Task: estimate the DFT (r2SCAN) result for interstitial Ir in diamond cubic Si in Fd-3m (charge -1) (remark: such values missed their lab check; one k-point can split like atoms by about 0.3 eV; the frozen core may make Si's shifts 10 to 20% too large).
Answer: initial-state ΔBE(Si 2p) vs. defect-free crystal (single atom at r = 4.4 Å from defect center) -0.29 eV